Within DFT (r2SCAN), Hf2VFeAl2 [Amm2] is found to have a maximum atomic magnetic moment μ_max of 2.50 μ_B, a spontaneous magnetization of 0.19 T, a magnitude of the spin polarisation of the Fermi-level density of states of 5 % and an E(lowest non-FM order) − E(FM) of -10 meV per magnetic atom.

Within Boltzmann equation in the hybrid HSE06, GdCuS2 [P21/c] (remark: without scattering by spins) is found to have a max-to-min anisotropy ratio of the phonon thermal conductivity at room temperature from HSE06 BTE calculations of 1.27, a κL along the lowest-κ direction at room temperature (HSE06, BTE) of 1.61 W/mK and an average lattice thermal conductivity at room temperature (HSE06) of 1.84 W/mK.

Sr3CuZn2 [Pnma] was studied in DFT (r2SCAN), where its formation energy per atom equals -0.1 eV per atom.

AgZn2GaSe4 [I-42m] was studied in DFT (r2SCAN), where its r2SCAN Boltzmann-transport lattice thermal conductivity κl along the best-conducting direction at room temperature equals 3.22 W/mK.

AgSn4Se5 (100) [I4/m] was studied in r2SCAN+rVV10, where its specific surface energy equals 0.4 J m⁻².

Mn2FeGe3 [Cmmm] was studied in DFT (r2SCAN), where its maximum atomic magnetic moment μ_max equals 2.45 μ_B, its spontaneous magnetization equals 0.81 T, its magnitude of the spin polarisation of the Fermi-level density of states equals 6 % and its E(lowest non-FM order) − E(FM) equals 8 meV per magnetic atom.

Within r2SCAN+rVV10, AuSeO3 [P-1] is found to have a net magnetization of 0.0 Bohr magnetons per atom.

Within r2SCAN+rVV10, CdInAlS4 [I-4] is found to have a calculated density of 3.75 g/cm3, an energy above the convex hull of competing phases of 25 meV per atom and a cohesive energy of the solid of 3.82 eV per atom.

CuAu-type NiPt was studied in OFR2, where its calculated density equals 16.32 g/cm3 and its D(EF) equals 1.17 per eV per atom.

Within hybrid DFT (HSE06), Y3Sb5O12 [I-43m] is found to have a formation energy per atom of -2.3 eV per atom.

Within r2SCAN+rVV10, Er2CTe [R-3m] is found to have a V/N of 21 Å³/atom.

Within DFT (r2SCAN), LuMn4Al8 [I4/mmm] is found to have a net magnetization of 0.0 Bohr magnetons per atom.